First-principles data

Task: estimate the DD-r2SCANH result for Cs2CeI6 (space group P-3m1).
Answer: calculated band gap 2.68 eV

Q: What does HSE06+D3(BJ) give for Ag₈CuSn₃ (space group P3m1) (1 GPa)?
A: The calculated band gap is 0.00 eV.

Q: What does M06-SX give for PbHgSe₂ (space group P4/mmm)?
A: The calculated band gap is 0.00 eV.

Q: What does HSE06 give for Hf₃Zr₃PdSb₂ (space group P6̄2m) (under biaxial strain of +4.5% in the (0001) plane)?
A: The calculated band gap is 0.00 eV.

Q: What does evGW@r2SCAN give for InAl₅P₂Sb₄ (space group Cm)?
A: The calculated band gap is 1.17 eV.

Task: estimate the r2SCAN+D3(BJ) result for ordered ZrTaTe₀.₂₅Se₀.₇₅ (space group I4mm).
Answer: calculated band gap 0.00 eV

Q: What does PBEsol give for Hg₃Zn₃S₄Se₂ (space group P3m1)?
A: The calculated band gap is 0.00 eV.

Q: What does HISS give for ordered SrNiSn₀.₅Si₁.₅ (space group Cm) (+1.5% [100] uniaxial strain, lateral dimensions fixed)?
A: The calculated band gap is 0.00 eV.